First-principles data

Within HSE06, a Ba_Hf-F_O pair in baddeleyite-type hafnium oxide (on the O site with 3 Hf neighbours at a mean 2.08 Å, net spin 0 μB at charge +1 and 1 μB at charge 0) (remark: one charge is never the lowest (negative U)) is found to have a mass-weighted displacement ΔQ between the charge states (+1/0) of 4.88 amu^½ Å and a largest displacement of an atom between the charge states (+1/0) of 0.47 Å. Within HSE06, a P vacancy near the interface between Al2O3 and In-terminated InP(001) (7.9 Å into the InP from interface 2, the lower cation-terminated (001) face of InP against Al2O3, at a site bonded to 4 In) (remark: one site in one model; this method missed its lab check; includes rebonding) is found to have a mass-weighted displacement ΔQ between the charge states (+3/+1) of 20.0 amu^½ Å. Within HSE06+D3(BJ), an O vacancy near the interface of amorphous HfO2 on monolayer WS2 (5.1 Å into the amorphous HfO2 from interface 2, at a site bonded to 3 Hf) (remark: one site in one model; one charge is only metastable; the defect moves or rebonds away from this site; not converged with the cell's size; a lower structure may be missing; this method missed its lab check; includes rebonding) is found to have a mass-weighted displacement ΔQ between the charge states (+2/0) of 17.8 amu^½ Å. Within HISS, Pt on Si's site next to interstitial C in diamond cubic Si [Fd-3m] (net spin 0 μB at charge 0 and 1 μB at charge -1, in a metastable form at charge -1) (remark: the same atoms are lower as another defect; the spin is unsure) is found to have a mass-weighted displacement ΔQ between the charge states (0/-1) of 1.06 amu^½ Å and a largest displacement of an atom between the charge states (0/-1) of 0.06 Å. Cl_P in zinc-blende gallium phosphide [F-43m] (net spin 0 μB at charge +2 and 1 μB at charge +1) was studied in HSE06 (remark: one charge is never the lowest (negative U)), where its mass-weighted displacement ΔQ between the charge states (+2/+1) equals 0.71 amu^½ Å and its largest displacement of an atom between the charge states (+2/+1) equals 0.03 Å. Si_Y in cubic yttrium oxide [Ia-3] (on the Y site with 6 O neighbours at a mean 2.28 Å, net spin 0 μB at charge -1 and 1 μB at charge -2, in a metastable form at charge -2) was studied in DD-r2SCAN (remark: it has rearranged away from the named sites), where its mass-weighted displacement ΔQ between the charge states (-1/-2) equals 2.85 amu^½ Å and its largest displacement of an atom between the charge states (-1/-2) equals 0.15 Å. A S_C-v_Si pair in 4H-silicon carbide (on the hexagonal site of C and the quasi-cubic site of Si, net spin 2 μB at charge 0 and 1 μB at charge -1) was studied in r2SCAN (remark: the spin is unsure), where its mass-weighted displacement ΔQ between the charge states (0/-1) equals 0.74 amu^½ Å and its largest displacement of an atom between the charge states (0/-1) equals 0.05 Å. Al_Ti in tetragonal strontium titanate (net spin 1 μB at charge 0 and 0 μB at charge -1) was studied in HISS (remark: one charge is never the lowest (negative U); depends on the cell's size; may include a distortion of the host itself), where its mass-weighted displacement ΔQ between the charge states (0/-1) equals 2.56 amu^½ Å and its largest displacement of an atom between the charge states (0/-1) equals 0.17 Å. Mg_Zr in monoclinic zirconia [P2_1/c] (net spin 2 μB at charge +2 and 1 μB at charge +1) was studied in HISS (remark: the same atoms are lower as another defect), where its mass-weighted displacement ΔQ between the charge states (+2/+1) equals 2.79 amu^½ Å and its largest displacement of an atom between the charge states (+2/+1) equals 0.17 Å. an O vacancy near the interfaces of HfO2 over SiO2 on Si(110) (0.3 Å into the amorphous SiO2 from interface 2, the first interface of SiO2 with HfO2, at a site bonded to 1 Hf + 1 Si) was studied in HSE06 (remark: one site in one model; one charge is only metastable; includes a wider rearrangement of the stack; not converged with the cell's size; this method missed its lab check; includes rebonding), where its mass-weighted displacement ΔQ between the charge states (+2/+1) equals 13.5 amu^½ Å. Within DD-r2SCAN, Y_C in diamond (carbon) (net spin 1 μB at charge 0 and 0 μB at charge -1) is found to have a mass-weighted displacement ΔQ between the charge states (0/-1) of 2.96 amu^½ Å and a largest displacement of an atom between the charge states (0/-1) of 0.29 Å. Within DD-r2SCAN, H_i in cubic calcium fluoride (net spin 0 μB at charge +1 and 1 μB at charge 0) (remark: one charge is never the lowest (negative U)) is found to have a mass-weighted displacement ΔQ between the charge states (+1/0) of 4.53 amu^½ Å and a largest displacement of an atom between the charge states (+1/0) of 1.92 Å. O_i in wurtzite aluminum nitride [P6_3mc] (net spin 1 μB at charge +1 and 0 μB at charge 0) was studied in r2SCAN (remark: the same atoms are lower as another defect), where its mass-weighted displacement ΔQ between the charge states (+1/0) equals 2.74 amu^½ Å and its largest displacement of an atom between the charge states (+1/0) equals 0.40 Å. Ge on Si's site next to a vacancy of O in α-quartz SiO2 [P3221] (net spin 1 μB at charge +1 and 0 μB at charge 0, in a metastable form at charge 0) was studied in HSE06 (remark: one charge is never the lowest (negative U)), where its mass-weighted displacement ΔQ between the charge states (+1/0) equals 3.37 amu^½ Å and its largest displacement of an atom between the charge states (+1/0) equals 0.36 Å. Within DD-r2SCAN, a Sn_Ga-Zn_Ga pair in monoclinic IGZO (InGaZnO4) [P2/m] (with its cations ordered, net spin 1 μB at charge +1 and 0 μB at charge 0) is found to have a mass-weighted displacement ΔQ between the charge states (+1/0) of 3.32 amu^½ Å and a largest displacement of an atom between the charge states (+1/0) of 0.19 Å. A Mg_Hf-H_i pair in HZO (HfZrO4) [Pc] (net spin 1 μB at charge 0 and 0 μB at charge -1, in a metastable form at charge -1) was studied in HISS (remark: one charge is never the lowest (negative U)), where its mass-weighted displacement ΔQ between the charge states (0/-1) equals 2.91 amu^½ Å and its largest displacement of an atom between the charge states (0/-1) equals 0.20 Å.